{"formula": "VFe4Ni3", "sg": "Immm", "xc": "r²SCAN", "net magnetic moment [μB per atom]": 1.36}